At the rev-vdW-DF2 level, the decomposition of surface-bound SiH3Cl to surface-bound SiH2Cl and hydrogen adatom on Mo(111) (remark: not checked against measurements) shows a ΔrE for separately adsorbed species of -1.52 eV.
According to DFT (r2SCAN), an O atom (bonded to 3 In and 1 Zn; 2.49 Å from the defect) at an O vacancy (charge +2; the missing O was bonded to 3 In and 1 Zn; nearest metals In at 2.2 Å, Zn at 2.3 Å, In at 2.4 Å, In at 2.6 Å and Ga at 3.1 Å) in amorphous InGaZnO4 (remark: such values missed their lab check; a learned potential made the glass) has a ¹⁷O NMR quadrupolar coupling parameter C_Q of 2.91 MHz and a ηQ of 0.23.
At the HISS level, O at an interstitial site in amorphous In-Ga-Zn oxide (In:Ga:Zn = 3:1:2 at. ratio) (at a site where it rests at charge 0 as a peroxide ion, with O bonded to Ga at 1.89 Å, In at 2.25 Å, and O bonded to In at 2.29 Å, In at 2.31 Å, Fermi level at the conduction band minimum, against ½O2) (remark: a learned potential made the glass; not checked against measurements, and a related check on crystals missed; one site in one model) shows a ΔEf (charge 0) of 0.54 eV and a ΔEf (charge -2) of -1.86 eV.
At the rev-vdW-DF2//r²SCAN+rVV10 level, the reaction [C2H5O]* + Hf(NMe2)4 → NMe2* + [C2H5O]Hf(NMe2)3 (Hf(NMe2)4 = tetrakis(dimethylamido)hafnium) at a full inhibitor layer of ethanol (bound by EtOH → C2H5O* + ½ H2; 6.7 per nm²), less one molecule per cell, on bare TiN(100) (1.78 nm² cell) (remark: not checked against measurements; other bonds change too) shows a ΔE_rxn (separated reactants → adsorbed products) of -0.03 eV and a reaction energy from the separated reactants to the separated products of 0.27 eV.